The Pd_Al defect in AlN (charge -2, spin 1/2, about Cs symmetry, nucleus: Pd with 4 N at 2.15 to 2.31 Å, part of the defect and with the most spin) was studied in PBEsol on HSE06 geometries, where its net spin on the atom (in its Voronoi cell) equals 0.590 electrons.
Within LDA, phosphorus-substituted Al0.67Sc0.33N in the layered hexagonal structure held planar, with 2.08% of anion sites occupied by P (σ = 0, single SQS configuration, Al32Sc16PN47) (remark: not checked against measurements) is found to have an energy relative to the wurtzite phase of 72.4 meV per formula unit.
The reaction Sr-O + NH3 → Sr-NH2 + H-O of one molecule with one Sr-O bond in amorphous SrTiO3 network (site: one bond selected for low TS energy, length: 2.54 Å, attacked Sr neighbours: 6 O, leaving O neighbours: 1 Ti + 3 Sr, angles to the bond at O: 98°, 109°, 133°) was studied in transition-state theory on r2SCAN+rVV10 (remark: not checked against measurements; a learned potential made the glass; other bonds change too; the attacked bond doesn't fully break; no tunnelling or back reaction), where its log10 of the prefactor in s⁻¹ (including the zero-point term, 25 °C) equals 15.1, its log10 of the prefactor in s⁻¹ (including the zero-point term, 400 °C) equals 13.9 and its log10 of the prefactor in s⁻¹ (including the zero-point term, 900 °C) equals 13.5.
CHNH(a) → CNH(a) + H(a) on RuAl(110)-Al/Ru was studied in RPBE//rev-vdW-DF2 (remark: not checked against measurements), where its reaction energy (each species adsorbed separately) equals -0.06 eV.
Within HSE06, the Ir_i defect in GaAs (charge +2, spin 1/2, about Cs symmetry, nucleus: Ir with 4 As at 2.42 to 2.46 Å and 1 Ga at 2.43 Å, part of the defect and with the most spin) (remark: transition-metal guests' couplings missed their lab check; the orbital term is left out, and may be large; the isotropic part lacks core polarization; in a test radical the isotropic part was over 25% off the all-electron value) is found to have an axial ¹⁹³Ir hyperfine coupling b (A∥ = a + 2b) of 18.5 MHz.
Within r2SCAN with semicore states, an O atom (bonded to 2 Ga and 1 Zn at 1.83 to 1.99 Å) in amorphous oxide of Ga and Zn in the atomic ratio 2:1 (undefected host, quenched structure no. 6) (remark: such values missed their lab check; a learned potential made the glass) is found to have a quadrupole coupling C_Q of ¹⁷O of 5.92 MHz.
the aqueous cleavage of the Ti-N bond of Ti(OOH)(OH)2-NHTi(OH)3 (a cluster model of titanium nitride in peroxide) by H2O2 (keeping its O-O bond) (3 extra explicit H2O, [etchant] = 1 M, incoming ligand coordinates to the metal first) was studied in ωB97M-V/SMD//B3LYP-D4 (remark: this method missed its lab check; includes the metal's uptake of water; the metal may hold too few waters; forms with a further bridge, which can be much lower, were left out), where its Gibbs energy of the product complex relative to the separated reactants (25 °C) equals -113.9 kJ/mol.
Within CCSD(T)//ωB97X-D3(BJ), the gas-phase ion-pair formation e⁻ + GeCl2(OiPr) → GeCl(OiPr)⁺ + Cl⁻ + e⁻ (remark: not checked against measurements) is found to have a thermochemical threshold energy at 0 K of 7.74 eV.
Within ωB97M-V//ωB97X-D3(BJ), the vapor-phase ligand metathesis of WBr5 with Al(CH3)3 giving W(CH3)Br4 and Al(CH3)2Br (remark: not checked against measurements; strong spin-orbit coupling is left out) is found to have a reaction enthalpy at 298 K of -77.8 kJ/mol, a Gibbs energy of reaction at 100 °C and 1 bar of -80.0 kJ/mol, a Gibbs energy of reaction at 200 °C and 1 bar of -81.0 kJ/mol, a Gibbs energy of reaction at 300 °C and 1 bar of -82.2 kJ/mol and a Gibbs energy of reaction at 400 °C and 1 bar of -83.3 kJ/mol.
Within r2SCAN, an O atom (neighbours Zn at 1.91 Å (which has 2 O), Zn at 2.00 Å (4 O), Zn at 2.09 Å (4 O), In at 2.24 Å (6 O); 2.84 Å from the defect) at an O vacancy (charge 0; the missing O was bonded to 1 In and 3 Zn; nearest metals Zn at 1.3 Å, Zn at 1.5 Å, Zn at 2.1 Å, In at 2.6 Å and In at 3.4 Å) in amorphous oxide of In and Zn in the atomic ratio 1:5 (remark: such values missed their lab check; a learned potential made the glass; includes a lasting rearrangement of the glass) is found to have a quadrupole coupling C_Q of ¹⁷O of -1.33 MHz and a field-gradient asymmetry η of 0.40.
An O atom (neighbours Ga at 1.81 Å (which has 4 O), Ga at 1.91 Å (4 O), Ga at 2.01 Å (6 O); 3.63 Å from the defect) at an O vacancy (charge 0; the missing O was bonded to 3 Ga; nearest metals Ga at 1.4 Å, Ga at 1.8 Å, Ga at 2.2 Å, Ga at 3.4 Å and Ga at 3.4 Å) in amorphous oxide of In and Ga in the atomic ratio 1:5 (1 eV smearing, energy calibration from the experimental ZnO peak position) was studied in r2SCAN with a full core hole (remark: such values missed their lab check; a learned potential made the glass), where its onset of the O K-edge absorption (where the cross-section reaches 0.25 Mb) equals 532.48 eV, its centroid of the O K-edge absorption (over 528 to 548 eV) equals 539.14 eV, its peak energy of the O K-edge absorption (1st of 4 peaks) equals 534.0 eV, its peak energy of the O K-edge absorption (2nd of 4 peaks) equals 535.6 eV, its peak energy of the O K-edge absorption (3rd of 4 peaks) equals 540.2 eV and its peak energy of the O K-edge absorption (4th of 4 peaks) equals 542.7 eV.
Within PBEsol on HSE06 geometries, the La_Zr defect in zircon (ZrSiO4) (charge +1, spin 1, about C1 symmetry, nucleus: O with 1 Si at 1.66 Å and 2 Zr at 2.20 to 2.30 Å, 2.26 Å from the atom with the most spin) (remark: the defect's images may have set the spin's place) is found to have an isotropic ¹⁷O hyperfine coupling a of -16.6 MHz, an axial ¹⁷O hyperfine coupling b (A∥ = a + 2b) of -24.2 MHz and a net spin on the atom (in its Voronoi cell) of 0.305 electrons.
Within r2SCAN+rVV10, the etch step HCl(g) → Cl (on 1 W) + H (on 1 W) (HCl splitting its H-Cl bond, starting over W and N) on bare tetragonal W2N(001), of the β-Mo2N type (1.46 nm^2 surface supercell) (remark: the surface is metastable, as it has a lower form) is found to have a zero-point correction to the reaction energy (from the separated reactants to the product) of 0.06 eV.
The removal of one surface atom as SiCl4(g) on α-quartz SiO2(0001) after exchange of 4.9 O/nm² for Cl at a Cl:O ratio of 2:1, starting from the bare siloxane termination (1.44 nm^2 surface supercell) was studied in r2SCAN+rVV10 (remark: not checked against measurements; a rebuilt layer, which a real surface needn't reach; an upper bound), where its removal energy (at the easiest site found, with any ligands taken from the surface) equals 1.39 eV.
an O vacancy with 2 Al in place of 2 Hf beside it near the interface of monoclinic HfO2(001) on amorphous SiO2 (0.2 Å into the monoclinic HfO2 from interface 1) was studied in HSE06 (remark: one site in one model), where its net spin moment (charge state -2) equals 0.00 μB.
the aqueous-phase F⁻ plus NH4⁺ step cleaving the Ge-Ge bond of Ge(GeH3)2(OH)-GeH3 (cluster representation of germanium) (with 3 extra waters treated explicitly, 1 mol L⁻¹ preassembled etchant, direct pathway involving no adduct) was studied in ωB97M-V/SMD//B3LYP-D4 (remark: this method missed its lab check; no saddle was found, so a constrained structure stands in for it), where its electronic energy of the first transition state relative to the separated reactants (Ge-F forms and Ge-Ge breaks) equals 52.9 kJ/mol.
the aqueous cleavage of the Si-B bond of SiH2(OH)-BH3⁻ (a cluster model of boron-doped silicon) by F⁻ with NH4⁺ (with 3 extra waters treated explicitly, 1 mol L⁻¹ preassembled etchant, direct pathway involving no adduct) was studied in r2SCAN-D4/SMD//B3LYP-D4 (remark: this method missed its lab check), where its Gibbs energy of the product complex relative to the separated reactants (25 °C) equals -67.9 kJ/mol.
Within transition-state theory on r2SCAN+rVV10, Bi_1 on clean InP(110) (remark: this method missed its lab check on barriers; a lower route may have been missed) is found to have a rate per path of hopping in the easiest direction (25 °C) of 450000 s⁻¹, a rate per path of hopping in the easiest direction (100 °C) of 9.3e+06 s⁻¹, a rate per path of hopping in the easiest direction (250 °C) of 2.9e+08 s⁻¹ and a rate per path of hopping in the easiest direction (400 °C) of 1.9e+09 s⁻¹.
Within HSE06 + transition-state theory with a kT/h prefactor, a dangling bond on an O bonded to a single Si, near the interface of SiO2 on Si(110) (5.7 Å into the amorphous SiO2 from interface 1, total charge 0, reaction: O-H + H′2 → O-H′ + HH′) (remark: one path at one site in one model; this method missed its lab check) is found to have a log10 of the zero-point-corrected forward rate per second (at 125 °C) of -21.9, a log10 of the zero-point-corrected forward rate per second (at 400 °C) of -7.5, a log10 of the zero-point-corrected reverse rate per second (at 125 °C) of -22.0 and a log10 of the zero-point-corrected reverse rate per second (at 400 °C) of -7.5.
Within r2SCAN, a Zn atom (bonded to 4 O; 3.83 Å from the defect) at interstitial H (charge +1; as a hydroxyl; nearest metals Zn at 2.5 Å, Zn at 2.5 Å, Ga at 2.7 Å, Zn at 2.9 Å and Zn at 3.3 Å) in amorphous oxide of Ga and Zn in the atomic ratio 1:5 (remark: such values missed their lab check; a learned potential made the glass; the sign means little, as η is near 1) is found to have a quadrupole coupling C_Q of ⁶⁷Zn of -17.7 MHz and a field-gradient asymmetry η of 0.94.
A Hf atom (bonded to 5 O at 1.99 to 2.08 Å and 1 Cl at 2.73 Å; bonded to the added Cl; 2.5 Å into the amorphous HfO2 from the interface) at a Si dangling bond (backed by three Si) with added Cl (charge 0; at the interface) in a stack of HfO2-on-silicon system with (001) substrate orientation was studied in HSE06 (remark: one small model of the interface), where its intrinsic-atomic-orbital (IAO) charge of Hf (ground state) equals 1.50 e.
the gas-phase protolysis Pt(CH3)CpF2 + HF → PtCpF3 + CH4 was studied in ωB97M-V//ωB97X-D3(BJ), where its Eckart tunneling factor at the highest transition state (100 °C) equals 1, its Eckart tunneling factor at the highest transition state (200 °C) equals 1, its Eckart tunneling factor at the highest transition state (300 °C) equals 1 and its Eckart tunneling factor at the highest transition state (400 °C) equals 1.
the aqueous cleavage of the Si-O bond of Si(OH)F2-OH by HO2⁻ (keeping its O-O bond) (3 further explicit waters, etchant at 1 mol/L, associative path) was studied in ωB97M-V/C-PCM//B3LYP-D4 (remark: this method missed its lab check), where its Gibbs energy barrier at 25 °C (largest rise from the reactants or any minimum reached first, even off the path) equals 90.3 kJ/mol and its log10 of the Eyring rate per bond in s⁻¹ (25 °C, 1 mol/L of etchant) equals -3.0.
Within r2SCAN+rVV10, the band of the Zr-Cl stretch of Cl bonded to Zr (one mode per cell) at the reacting site after the step O-ZrCl3* + H2O → O-ZrCl2(OH)* + HCl (earlier: ZrCl4 binds at O-H and loses Cl as HCl) on amorphous InGaZnO4 with 6.9 OH per nm² (1.2 nm² cell) (remark: such values missed their lab check in r2SCAN+rVV10; one small patch, and a learned potential made the glass; other bonds also changed, which the equation doesn't show; the product may have lower forms) is found to have a harmonic wavenumber of 399 cm-1 and a harmonic wavenumber with D in place of H of 397 cm-1.